Relaxed structures from a DFT study of interstitial B at the 90° Shockley partial in Ge (Fd-3m)

They can include metastable forms and reference structures, such as a clean host or a free molecule. Learned potentials proposed many of the starting structures, and made any amorphous part.

The defect in the dipole's cell (BGe576, charge -1), relaxed in r2SCAN:
577
Lattice="19.6782 -19.7375 0.0104 21.9969 19.7375 -0.0297 0 0 16.0607" pbc="T T T"
Ge 20.503 -16.858 0.018
Ge 22.784 -16.016 0.014
Ge 15.712 -13.598 0.007
Ge 22.696 -13.557 0.006
Ge 18.034 -12.756 0.009
Ge 24.974 -12.687 0.001
Ge 11.001 -10.321 0.013
Ge 18.014 -10.287 0.005
Ge 20.338 -9.459 0.001
Ge 20.377 -6.996 0.001
Ge 22.703 -6.164 -0.004
Ge 8.616 -6.148 0.006
Ge 36.354 -3.823 0.017
Ge 15.838 -3.699 -0.003
Ge 22.815 -3.704 -0.002
Ge 3.839 -2.876 0.022
Ge 18.212 -2.888 -0.004
Ge 25.145 -2.869 -0.01
Ge 18.524 -0.434 0.003
Ge 25.416 -0.416 0.006
Ge 38.337 -0.444 -0.006
Ge 1.16 0.416 0.048
Ge 28.128 2.847 0.002
Ge 35.477 2.751 -0.014
Ge 7.672 2.92 -0.008
Ge 21.145 2.866 -0.003
Ge 14.354 3.017 0.01
Ge 30.541 3.588 0.042
Ge 23.488 3.703 -0.002
Ge 37.784 3.671 -0.017
Ge 16.657 3.76 -0.005
Ge 30.619 6.085 0.021
Ge 16.72 6.195 -0.005
Ge 23.603 6.165 -0.006
Ge 32.975 6.903 -0.007
Ge 19.025 7.001 -0.009
Ge 25.943 6.98 -0.001
Ge 19.051 9.448 -0.007
Ge 25.979 9.448 -0.006
Ge 14.461 10.26 0.006
Ge 21.353 10.279 -0.011
Ge 28.313 10.263 0.002
Ge 14.438 12.694 0.024
Ge 21.322 12.735 -0.011
Ge 28.292 12.74 -0.009
Ge 16.736 13.487 0.004
Ge 23.626 13.564 -0.012
Ge 23.534 16.023 -0.011
Ge 18.917 16.829 -0.006
Ge 3.517 -0.411 0.092
Ge 7.955 0.45 0.071
Ge 13.922 0.639 0.27
Ge 11.604 0.649 1.303
B 32.897 -0.293 1.445
Ge 11.038 3.002 1.837
Ge 12.201 -6.092 1.939
Ge 12.239 -3.585 1.871
Ge 28.917 -0.465 1.949
Ge 8.717 7.079 1.929
Ge 17.03 -16.862 2.017
Ge 19.327 -16.02 2.022
Ge 19.228 -13.562 2.015
Ge 26.126 -13.519 1.993
Ge 14.502 -12.809 2.017
Ge 21.532 -12.733 2.01
Ge 14.501 -10.311 2.007
Ge 21.504 -10.275 2.006
Ge 28.383 -10.234 1.97
Ge 16.84 -9.473 2.016
Ge 30.697 -9.475 1.985
Ge 9.837 -9.447 2.021
Ge 23.809 -9.436 2.004
Ge 30.694 -7.052 1.985
Ge 16.878 -6.992 2.017
Ge 23.845 -6.983 2.001
Ge 9.847 -6.935 2.008
Ge 19.224 -6.176 2.012
Ge 26.158 -6.162 1.988
Ge 32.965 -6.205 2.042
Ge 5.042 -3.685 2.034
Ge 19.333 -3.709 2.016
Ge 26.265 -3.708 1.987
Ge 35.224 -2.982 2.019
Ge 21.681 -2.878 2.005
Ge 28.589 -2.916 2.003
Ge 7.364 -2.826 2.042
Ge 14.683 -2.824 1.983
Ge 34.866 -0.543 1.959
Ge 21.926 -0.42 2.016
Ge 17.491 0.415 2.033
Ge 24.271 0.422 1.993
Ge 39.401 0.417 2.003
Ge 4.265 2.89 2.015
Ge 17.714 2.872 2.007
Ge 24.624 2.871 2.01
Ge 34.183 3.507 1.999
Ge 20.033 3.701 2.006
Ge 27.007 3.678 2.024
Ge 6.509 3.774 1.978
Ge 13.267 3.898 1.99
Ge 34.161 6.031 1.993
Ge 20.142 6.158 2
Ge 27.106 6.15 2.01
Ge 13.296 6.304 1.999
Ge 29.471 6.933 2.035
Ge 15.607 7.03 2.001
Ge 22.46 6.995 2
Ge 29.5 9.433 2.011
Ge 15.614 9.457 2.004
Ge 22.5 9.456 1.999
Ge 17.911 10.263 2.005
Ge 24.82 10.285 1.999
Ge 17.883 12.701 2.011
Ge 24.8 12.75 1.999
Ge 20.163 13.552 1.999
Ge 27.12 13.584 1.999
Ge 20.072 16.004 1.998
Ge 22.347 16.847 1.996
Ge 22.043 19.311 2.011
Ge 32.941 -3.755 2.072
Ge 15.177 -0.39 2.079
Ge 4.684 0.439 2.097
Ge 31.731 2.734 2.069
Ge 7.095 -0.353 2.2
Ge 31.255 0.281 2.477
Ge 11.743 -0.359 3.606
Ge 11.138 -2.769 3.907
Ge 27.738 0.359 3.929
Ge 9.884 3.86 3.858
Ge 9.872 6.285 3.913
Ge 20.505 -16.851 4.033
Ge 22.785 -16.01 4.031
Ge 15.734 -13.58 4.023
Ge 22.688 -13.559 4.02
Ge 18.052 -12.748 4.023
Ge 24.976 -12.725 4.011
Ge 11.007 -10.313 4.023
Ge 18.026 -10.283 4.019
Ge 24.941 -10.281 4.008
Ge 20.348 -9.459 4.015
Ge 27.234 -9.459 3.988
Ge 13.336 -9.439 4.006
Ge 20.386 -6.998 4.012
Ge 27.241 -7.031 3.998
Ge 13.355 -6.933 3.983
Ge 29.552 -6.298 3.996
Ge 22.707 -6.163 4.008
Ge 8.688 -6.058 4.027
Ge 15.717 -6.139 4.023
Ge 29.58 -3.893 4.007
Ge 36.351 -3.766 4.034
Ge 15.793 -3.657 4.031
Ge 22.819 -3.706 4.003
Ge 8.679 -3.536 4.022
Ge 3.811 -2.881 4.031
Ge 18.187 -2.872 4.026
Ge 25.146 -2.878 3.992
Ge 3.485 -0.417 4.044
Ge 25.395 -0.422 3.975
Ge 38.287 -0.429 3.993
Ge 1.157 0.425 4.03
Ge 20.841 0.415 4.049
Ge 35.936 0.38 3.954
Ge 28.171 2.805 4.025
Ge 35.51 2.829 4.001
Ge 14.288 2.907 3.975
Ge 21.147 2.869 4.015
Ge 7.619 3.02 4.014
Ge 16.601 3.703 4.008
Ge 23.489 3.709 4.011
Ge 37.822 3.693 3.997
Ge 16.697 6.155 4.004
Ge 23.609 6.174 4.007
Ge 32.999 6.913 4.007
Ge 19.006 6.974 4.007
Ge 25.949 6.999 4.007
Ge 12.16 7.08 4.002
Ge 19.041 9.424 4.006
Ge 12.156 9.5 4.003
Ge 25.996 9.474 4.005
Ge 14.466 10.266 4.004
Ge 21.341 10.269 4.006
Ge 28.336 10.307 4.006
Ge 14.447 12.695 4.012
Ge 21.315 12.726 4.005
Ge 28.34 12.8 4.001
Ge 16.729 13.527 4.011
Ge 23.615 13.558 4.004
Ge 23.516 16.015 4.003
Ge 18.923 16.845 4.005
Ge 31.802 -2.98 4.144
Ge 18.481 -0.417 4.091
Ge 14.037 0.442 4.06
Ge 30.621 3.557 4.109
Ge 30.643 6.07 4.056
Ge 8.056 0.632 4.301
Ge 31.22 -0.646 4.769
Ge 10.364 0.643 5.341
Ge 28.919 -0.636 5.803
Ge 10.92 2.986 5.866
Ge 8.729 7.051 5.95
Ge 17.021 -16.865 6.049
Ge 19.321 -16.029 6.045
Ge 19.224 -13.569 6.038
Ge 26.12 -13.508 6.035
Ge 14.555 -12.747 6.031
Ge 21.528 -12.743 6.032
Ge 14.53 -10.269 6.014
Ge 21.494 -10.285 6.027
Ge 28.386 -10.253 5.991
Ge 16.863 -9.451 6.025
Ge 23.798 -9.456 6.017
Ge 30.687 -9.456 6.022
Ge 9.839 -9.45 6.032
Ge 16.898 -6.982 6.02
Ge 23.823 -7.008 6.018
Ge 30.689 -7.036 6.026
Ge 9.848 -6.943 6.031
Ge 32.994 -6.273 6.041
Ge 19.241 -6.17 6.02
Ge 26.127 -6.199 6.007
Ge 12.197 -6.098 6.008
Ge 26.19 -3.763 6.012
Ge 5.024 -3.702 6.027
Ge 19.354 -3.709 6.018
Ge 12.227 -3.594 5.983
Ge 28.492 -3.02 5.994
Ge 21.703 -2.875 6.014
Ge 35.192 -2.926 6.021
Ge 7.327 -2.821 6.018
Ge 21.997 -0.422 6.023
Ge 34.974 -0.449 5.996
Ge 24.337 0.42 6.001
Ge 39.398 0.414 6.009
Ge 4.263 2.901 6.031
Ge 17.695 2.865 6.021
Ge 24.631 2.875 6.011
Ge 13.229 3.747 5.992
Ge 20.023 3.692 6.017
Ge 27.005 3.684 6.005
Ge 34.322 3.666 6.034
Ge 6.514 3.795 6.042
Ge 34.232 6.14 6.015
Ge 13.264 6.194 5.996
Ge 20.137 6.152 6.014
Ge 27.105 6.156 6.009
Ge 15.573 6.988 6.005
Ge 22.456 6.989 6.012
Ge 29.46 6.967 6.024
Ge 15.596 9.427 6.006
Ge 22.497 9.45 6.011
Ge 29.495 9.455 6.012
Ge 17.898 10.246 6.006
Ge 24.816 10.278 6.01
Ge 17.877 12.69 6.005
Ge 24.793 12.742 6.008
Ge 20.158 13.553 6.01
Ge 27.11 13.573 6.005
Ge 20.075 16.01 6.014
Ge 22.354 16.852 6.015
Ge 22.071 19.322 6.019
Ge 32.973 -3.855 6.079
Ge 14.638 -2.821 6.065
Ge 6.81 -0.382 6.129
Ge 4.506 0.434 6.077
Ge 17.312 0.421 6.099
Ge 31.998 2.8 6.106
Ge 14.889 -0.352 6.203
Ge 32.693 0.396 6.339
Ge 10.232 -0.391 7.619
Ge 10.858 -2.804 7.914
Ge 27.922 0.355 7.889
Ge 9.886 3.845 7.908
Ge 15.729 -13.578 8.049
Ge 22.691 -13.56 8.042
Ge 18.048 -12.746 8.048
Ge 24.971 -12.691 8.035
Ge 11.009 -10.302 8.044
Ge 18.022 -10.277 8.04
Ge 24.949 -10.248 8.029
Ge 13.347 -9.462 8.025
Ge 20.344 -9.454 8.036
Ge 27.25 -9.428 8
Ge 13.383 -6.973 8
Ge 20.381 -6.99 8.035
Ge 27.277 -6.988 8.014
Ge 15.738 -6.165 8.03
Ge 22.706 -6.162 8.029
Ge 29.585 -6.19 8.032
Ge 8.617 -6.146 8.036
Ge 36.345 -3.798 8.003
Ge 8.536 -3.669 8.027
Ge 15.844 -3.694 8.03
Ge 22.816 -3.7 8.03
Ge 29.634 -3.747 8.029
Ge 18.219 -2.883 8.028
Ge 25.146 -2.87 8.02
Ge 18.534 -0.43 8.035
Ge 25.508 -0.423 7.964
Ge 38.342 -0.44 8.032
Ge 20.874 0.411 8.018
Ge 36.025 0.358 8.034
Ge 28.196 2.824 7.976
Ge 7.67 2.919 8.024
Ge 21.146 2.866 8.023
Ge 14.352 3.017 8.04
Ge 30.608 3.608 8.022
Ge 23.488 3.702 8.016
Ge 37.819 3.691 8.041
Ge 16.654 3.76 8.023
Ge 30.639 6.104 8.012
Ge 16.718 6.195 8.016
Ge 23.602 6.164 8.018
Ge 9.862 6.267 7.96
Ge 32.996 6.93 8.019
Ge 12.16 7.044 8
Ge 19.023 7 8.018
Ge 25.94 6.983 8.014
Ge 19.051 9.446 8.015
Ge 12.157 9.467 8.007
Ge 25.978 9.451 8.017
Ge 14.469 10.232 8.017
Ge 21.352 10.282 8.017
Ge 28.309 10.276 8.018
Ge 14.455 12.655 8.028
Ge 21.322 12.738 8.018
Ge 28.29 12.749 8.015
Ge 16.733 13.502 8.004
Ge 23.625 13.568 8.018
Ge 23.536 16.026 8.021
Ge 18.914 16.831 8.017
Ge 20.497 -16.858 8.06
Ge 22.779 -16.018 8.051
Ge 31.952 -3.009 8.118
Ge 3.84 -2.874 8.053
Ge 3.509 -0.411 8.128
Ge 1.148 0.416 8.095
Ge 7.954 0.45 8.104
Ge 35.516 2.803 8.05
Ge 13.92 0.638 8.303
Ge 32.493 -0.645 8.533
Ge 11.604 0.648 9.335
Ge 34.714 -0.662 9.845
Ge 12.241 -3.582 9.903
Ge 11.038 3 9.868
Ge 26.122 -13.524 10.027
Ge 21.527 -12.737 10.047
Ge 14.499 -10.316 10.042
Ge 21.502 -10.278 10.041
Ge 28.376 -10.243 10.006
Ge 16.838 -9.475 10.05
Ge 30.684 -9.482 10.026
Ge 23.807 -9.435 10.038
Ge 30.684 -7.061 10.033
Ge 23.845 -6.983 10.036
Ge 9.848 -6.932 10.04
Ge 19.226 -6.175 10.045
Ge 26.156 -6.157 10.024
Ge 12.202 -6.089 9.972
Ge 19.339 -3.706 10.049
Ge 26.259 -3.703 10.026
Ge 35.226 -3.048 10.025
Ge 21.69 -2.875 10.038
Ge 28.574 -2.896 10.043
Ge 14.685 -2.822 10.014
Ge 21.979 -0.42 10.029
Ge 28.831 -0.443 10.003
Ge 24.352 0.412 9.986
Ge 4.263 2.886 10.05
Ge 17.715 2.878 10.036
Ge 24.638 2.868 10.012
Ge 34.145 3.502 10.036
Ge 20.037 3.702 10.033
Ge 27.018 3.668 9.993
Ge 6.507 3.771 10.011
Ge 13.267 3.896 10.021
Ge 34.148 6.028 10.025
Ge 27.111 6.146 10.009
Ge 20.142 6.16 10.028
Ge 13.296 6.3 10.029
Ge 15.61 7.019 10.026
Ge 22.462 6.993 10.027
Ge 29.465 6.962 10.021
Ge 8.712 7.072 9.963
Ge 15.621 9.44 10.024
Ge 22.499 9.455 10.027
Ge 29.495 9.451 10.019
Ge 17.912 10.263 10.022
Ge 24.82 10.282 10.026
Ge 17.882 12.701 10.017
Ge 24.798 12.748 10.028
Ge 20.161 13.553 10.025
Ge 27.119 13.581 10.029
Ge 20.07 16.003 10.024
Ge 22.344 16.847 10.025
Ge 17.021 -16.883 10.076
Ge 19.317 -16.029 10.069
Ge 19.223 -13.571 10.056
Ge 14.492 -12.816 10.055
Ge 9.838 -9.443 10.052
Ge 16.88 -6.993 10.051
Ge 32.993 -6.34 10.062
Ge 32.987 -3.943 10.106
Ge 5.04 -3.688 10.066
Ge 7.363 -2.828 10.074
Ge 15.181 -0.389 10.109
Ge 4.679 0.436 10.131
Ge 17.496 0.419 10.062
Ge 39.351 0.391 10.079
Ge 31.675 2.766 10.074
Ge 22.012 19.306 10.054
Ge 7.092 -0.355 10.231
Ge 31.13 0.347 10.217
Ge 11.744 -0.36 11.637
Ge 11.137 -2.769 11.938
Ge 9.884 3.854 11.889
Ge 9.87 6.277 11.944
Ge 24.98 -12.714 12.044
Ge 24.953 -10.265 12.04
Ge 20.336 -9.47 12.048
Ge 13.329 -9.445 12.038
Ge 27.247 -9.43 12.02
Ge 20.383 -7.005 12.046
Ge 27.274 -6.99 12.031
Ge 13.353 -6.937 12.015
Ge 22.706 -6.162 12.042
Ge 29.579 -6.203 12.034
Ge 29.665 -3.765 12.039
Ge 36.388 -3.815 12.03
Ge 22.824 -3.703 12.04
Ge 25.151 -2.866 12.032
Ge 25.404 -0.41 12.026
Ge 38.141 -0.444 12.046
Ge 35.63 0.235 12.019
Ge 27.735 0.418 12.004
Ge 35.395 2.73 12.046
Ge 14.291 2.906 12.005
Ge 21.158 2.869 12.039
Ge 28.128 2.863 12.035
Ge 7.62 3.015 12.044
Ge 37.739 3.617 12.04
Ge 16.604 3.707 12.04
Ge 23.504 3.7 12.028
Ge 30.607 6.137 12.047
Ge 16.697 6.16 12.039
Ge 23.615 6.167 12.03
Ge 32.979 6.905 12.036
Ge 19.007 6.98 12.036
Ge 25.959 6.986 12.025
Ge 12.158 7.069 12.033
Ge 19.038 9.432 12.034
Ge 12.156 9.486 12.034
Ge 25.998 9.464 12.029
Ge 14.479 10.212 12.037
Ge 21.341 10.268 12.036
Ge 28.338 10.296 12.035
Ge 14.473 12.622 12.043
Ge 21.31 12.724 12.035
Ge 28.34 12.792 12.032
Ge 16.74 13.49 12.029
Ge 23.612 13.553 12.034
Ge 23.51 16.01 12.034
Ge 18.935 16.853 12.031
Ge 20.509 -16.857 12.069
Ge 22.787 -16.008 12.065
Ge 15.693 -13.64 12.059
Ge 22.692 -13.555 12.053
Ge 18.019 -12.78 12.059
Ge 11.003 -10.32 12.057
Ge 18.011 -10.307 12.052
Ge 8.686 -6.061 12.059
Ge 15.715 -6.141 12.055
Ge 15.794 -3.657 12.062
Ge 8.677 -3.538 12.053
Ge 3.806 -2.887 12.063
Ge 18.188 -2.87 12.056
Ge 31.942 -2.938 12.071
Ge 32.433 -0.514 12.069
Ge 3.477 -0.424 12.075
Ge 18.499 -0.415 12.113
Ge 1.146 0.417 12.062
Ge 14.038 0.443 12.088
Ge 20.87 0.413 12.064
Ge 30.525 3.667 12.064
Ge 8.059 0.628 12.331
Ge 10.366 0.641 13.372
Ge 31.134 0.341 13.934
Ge 10.922 2.984 13.897
Ge 14.495 -10.323 14.042
Ge 28.383 -10.259 14.017
Ge 30.679 -9.466 14.044
Ge 23.807 -9.438 14.046
Ge 16.882 -7.005 14.049
Ge 23.844 -6.983 14.048
Ge 30.682 -7.048 14.041
Ge 32.995 -6.342 14.048
Ge 19.228 -6.183 14.05
Ge 26.154 -6.15 14.036
Ge 12.194 -6.101 14.038
Ge 33.012 -3.948 14.021
Ge 19.346 -3.718 14.048
Ge 26.254 -3.698 14.042
Ge 12.226 -3.595 14.012
Ge 35.254 -3.071 14.048
Ge 21.696 -2.879 14.047
Ge 28.571 -2.895 14.029
Ge 7.325 -2.824 14.049
Ge 28.813 -0.441 14.015
Ge 24.325 0.422 14.048
Ge 39.368 0.385 14.015
Ge 24.62 2.877 14.049
Ge 13.231 3.744 14.022
Ge 20.031 3.693 14.044
Ge 26.986 3.695 14.049
Ge 34.14 6.017 14.048
Ge 13.266 6.19 14.027
Ge 20.14 6.155 14.043
Ge 27.098 6.163 14.047
Ge 8.727 7.046 13.978
Ge 15.574 6.987 14.048
Ge 22.463 6.983 14.041
Ge 22.499 9.445 14.041
Ge 17.898 10.246 14.045
Ge 24.82 10.268 14.04
Ge 17.874 12.688 14.045
Ge 24.793 12.734 14.038
Ge 20.156 13.549 14.044
Ge 27.111 13.563 14.038
Ge 20.067 16.003 14.043
Ge 22.347 16.847 14.046
Ge 22.054 19.314 14.048
Ge 17.006 -16.892 14.07
Ge 19.308 -16.038 14.071
Ge 19.219 -13.577 14.065
Ge 26.12 -13.51 14.064
Ge 14.484 -12.824 14.058
Ge 21.525 -12.74 14.061
Ge 21.5 -10.28 14.056
Ge 9.834 -9.456 14.065
Ge 16.835 -9.484 14.054
Ge 9.845 -6.948 14.062
Ge 5.023 -3.709 14.058
Ge 14.637 -2.821 14.094
Ge 21.99 -0.424 14.059
Ge 4.509 0.431 14.102
Ge 17.319 0.423 14.122
Ge 31.662 2.761 14.065
Ge 4.268 2.898 14.06
Ge 17.701 2.868 14.051
Ge 34.134 3.489 14.059
Ge 6.516 3.793 14.071
Ge 29.455 6.96 14.068
Ge 15.597 9.426 14.059
Ge 29.491 9.447 14.053
Ge 34.747 -0.691 14.174
Ge 6.811 -0.385 14.158
Ge 14.894 -0.351 14.229
Ge 32.607 -0.646 15.547
Ge 10.232 -0.391 15.649
Ge 10.857 -2.805 15.943
Ge 9.888 3.846 15.937
Ge 27.254 -9.421 16.025
Ge 13.378 -6.982 16.027
Ge 27.285 -6.979 16.037
Ge 29.594 -6.183 16.044
Ge 29.658 -3.736 16.037
Ge 31.978 -3.005 16.012
Ge 36.007 0.313 16.028
Ge 20.858 0.412 16.048
Ge 27.77 0.4 16.038
Ge 9.864 6.269 15.988
Ge 12.162 7.044 16.027
Ge 12.159 9.467 16.029
Ge 24.953 -10.243 16.056
Ge 13.337 -9.476 16.051
Ge 15.732 -6.172 16.058
Ge 8.535 -3.67 16.057
